First-principles data

PBEsol gives LaTcSi (P4/nmm, no. 129) a minimum eigenvalue of the electron-phonon resistivity tensor ρ_e-ph at 300 K of 66.21 μΩ-cm, a resistivity anisotropy ρ_max/ρ_min of 1.36, a phonon contribution to the electrical resistivity at 77 K (Ziman formula) of 13.95 μΩ-cm, a temperature coefficient of resistivity (TCR) due to electron-phonon scattering at 300 K of 0.35 % per K, an electron mean free time in the Drude model at 300 K of 8.7 fs and an unscreened plasma energy ħω_p calculated with the PBEsol functional of 2.78 eV. PBEsol, Reuss's bound at 300 K predicts that NaInBi2 (P4/mmm, no. 123) has a Reuss lower bound on the bulk modulus at T = 300 K from GGA-PBEsol of 36 GPa. linear response in PBEsol gives PdPt7 (Fm-3m, no. 225) an electron-phonon mass enhancement parameter λ of 0.47. r2SCAN+rVV10 predicts that MnCl3 (C2/c, no. 15) has a largest atomic magnetic moment of 3.68 μ_B, a magnetic polarization J of 0.55 T and an energy gain of the FM state over the most stable alternative spin configuration of 10 meV per magnetic atom. the Bethe-Salpeter equation (on r2SCAN's bands) predicts that TiO(SeO4) (P21/c, no. 14) (gap: HSE06) has a lowest singlet exciton binding energy from the Bethe–Salpeter equation of 1.908 eV, a splitting between the lowest singlet and the lowest bright exciton of 968 meV, an energy of the first non-dark singlet exciton relative to the lowest singlet of 2 meV, a total oscillator strength density of the lowest-lying bright exciton of 0.35 per nm³, an oscillator strength of the first bright exciton along its strongest polarization direction of 1.0 per nm³ and a ΔE_ST of 167.3 meV. HSE06 gives LuMgCuAs2 (P3m1, no. 156) a static ε_r of 20.3. PBEsol, Reuss's bound at 300 K predicts that ZrRh2P2 (P-3m1) has a Reuss lower bound on the bulk modulus at T = 300 K from GGA-PBEsol of 184 GPa. r2SCAN+rVV10 predicts that BiOI (I4/mmm, no. 139) has a magnetic moment per atom of 0.00 μB per atom. HSE06 with spin-orbit coupling predicts that LiTlHPO3 (C2, no. 5) has a HSE06 band-gap energy (SOC included) of 4.79 eV, a spin splitting at the top of the valence band with the HSE06 hybrid functional of 1 meV, a conduction-band-edge spin splitting calculated with HSE06 of 269 meV, a valley splitting at the valence band maximum (HSE06) of 1 meV and a direct–fundamental bandgap difference ΔE_g in HSE06 with SOC of 0.15 eV. r2SCAN gives cubic antiperovskite Ca3SnN a current spin polarization P (majority minus minority) of -26 %, a minimum directional plasma frequency of 3.06 eV, a largest plasma energy ħω_p along any direction of 3.06 eV, a ρλ of 21.3 10⁻¹⁶ Ω m², a resistivity × electron MFP, best axis of 21.3 10⁻¹⁶ Ω m² and a worst-axis ρλ product of 21.3 10⁻¹⁶ Ω m². Boltzmann equation in r2SCAN predicts that MgNb2O4 (Pnnm, no. 58) (temperature: 300) has an average κ_L at 300 K (BTE, r2SCAN) of 29.43 W m⁻¹ K⁻¹. PBEsol predicts that ScTiGe (P4/nmm, no. 129) has an electrical resistivity at 300 K of 45.9 μΩ-cm. a calculation of effective masses (r2SCAN on HSE06's structure, without spin-orbit coupling) gives PbTiO3 (Amm2, no. 38) a ⟨m_h*⟩ (r²SCAN) of 0.53 mₑ, an electron DOS mass of 1.10 mₑ, a smallest principal value of the conduction-band effective mass tensor of 0.65 mₑ, an effective electron mass m_n* in the direction of largest mass of 1.73 mₑ, a vertical energy gap from the conduction band edge to the next band up of 0.57 eV and a DOS effective mass m_d* for holes of 0.58 mₑ. r2SCAN+rVV10 with independent particles and HSE06's gap, where absorption reaches 1 per μm gives MgSnSeBr2 (Cmcm, no. 63) (remark: by direct transitions alone, 0.08 eV above the indirect gap) a photon energy at α = 1 × 10⁴ cm⁻¹ of 3.18 eV. PBEsol predicts that KPd3Bi4 (P-3m1, no. 164) has a square-wire resistivity ρ (w = 8 nm, T = 300 K) of 37.7 μΩ-cm. G0W0@r2SCAN predicts that Cs2LiAlAs2 (Ibam, no. 72) (start: r²SCAN) has a minimum direct gap from r²SCAN-based G₀W₀ of 2.77 eV and an E_g,dir − E_g (G0W0 on r2SCAN) of 0.17 eV. r2SCAN+rVV10 predicts that Rb2TeI2Br4 (I4/m) has a ρ of 4.35 g/cm^3, a ΔE vs. competing phases of 4 meV/atom and an energy of cohesion of 2.53 eV atom⁻¹. r2SCAN predicts that Zn7Al (R-3m, no. 166) has an average volume per atom of 14.8 Å³ per atom. r2SCAN+rVV10 predicts that Sr4SiI4 (C2/m, no. 12) has a calculated Kane energy parameter of the lowest vertical band-to-band transition of 0.34 eV and a calculated blueshift of the optical absorption onset from the electronic band gap of 0.14 eV. r2SCAN, of the electrons alone gives NaLiWO4 (Cmcm) an optical refractive index of 1.660 and an optical anisotropy Δn of 0.007. r2SCAN predicts that ThTiO4 (P21/c, no. 14) has a ρ of 7.56 g/cm^3, a ΔE vs. competing phases of 37 meV/atom and an energy of cohesion of 7.39 eV atom⁻¹. a learned potential gives Hf4CN3 (R-3m, no. 166) (pair: C N) a minimum MLIP antisite pair formation energy (cells relaxed with the MLIP, not with DFT) of -0.36 eV and a machine-learned potential energy difference, lowest competing ordering minus the given structure, in cells relaxed by that potential and not by DFT (smallest cells, or any size if clearly below that structure) of -17 meV/atom. HSE06 predicts that In2O2ICl (Pmm2, no. 25) has a calculated minimum vertical gap between the valence and conduction bands of 2.05 eV. r2SCAN predicts that NiCr2Se4 (C2/m) has a hole effective mass in the heaviest direction of 2.48 mₑ, an energy separation to the next band at the valence band maximum of 0.25 eV, a minimum energy separation to the next conduction band for states near the CBM of 0.20 eV and a closest approach in energy of the top valence band to the next lower band around the VBM of 0.03 eV. HSE06+D3 predicts that Bi2S2IBr (P2/c) has a magnetic moment per atom of 0.00 μB per atom. PBEsol with the coupling to phonons predicts that CaRh6P4 (P-6m2, no. 187) has a Sommerfeld coefficient of 21.10 mJ/(mol K²). a learned potential, harmonic, on a structure that the potential relaxed and DFT didn't gives ScGaAl2 (P4/mmm, no. 123) a lowest Γ-point optical phonon frequency from a machine-learned potential (negative if imaginary) of 156 1/cm, a MLIP highest zone-center phonon frequency without the non-analytical correction of 331 1/cm, a phonon ω_min over cell-doubling q (ML potential, < 0 if imaginary) of 83 1/cm, an imaginary soft-mode frequency from an ML potential (most negative value, 0 if none) of 0 1/cm, a highest phonon frequency from a machine-learned interatomic potential of 348 1/cm and an average phonon frequency from a machine-learning interatomic potential of 211 1/cm. r2SCAN gives Zr3AsSe3 (P3m1, no. 156) a current spin polarization P (majority minus minority) of 0.0 %, a minimum directional plasma frequency of 0.31 eV, a largest plasma energy ħω_p along any direction of 2.29 eV, a ρλ of 33.3 10⁻¹⁶ Ω m², a resistivity × electron MFP, best axis of 22.5 10⁻¹⁶ Ω m² and a worst-axis ρλ product of 768.1 10⁻¹⁶ Ω m². r2SCAN gives Ni5Be2H2 (P4/mmm) a formation energy of -0.20 eV atom⁻¹. r2SCAN+rVV10 predicts that Pb2MoO4F2 (Aea2, no. 41) has a ρ of 7.77 g/cm^3, a ΔE vs. competing phases of 28 meV/atom and an energy of cohesion of 4.99 eV atom⁻¹. r2SCAN gives GaZr2(PO4)3 (R-3c) a ρ of 3.35 g/cm^3, a ΔE vs. competing phases of 44 meV/atom and an energy of cohesion of 6.03 eV atom⁻¹. r2SCAN predicts that Ni2Al2Ge (P-3m1) has a phonon-limited resistivity at 300 K along the most conductive direction (r2SCAN) of 6.28 μΩ-cm, a maximum-to-minimum directional resistivity ratio from the r²SCAN functional of 2.95, a phonon contribution to the electrical resistivity at 77 K (Ziman formula) of 0.95 μΩ-cm, a temperature coefficient of the phonon-limited resistivity at 300 K in r2SCAN of 0.383 % per K, an electron transport lifetime τ_tr at 300 K (Drude model, r2SCAN) of 20.5 fs and a ħω_p (r²SCAN) of 5.45 eV.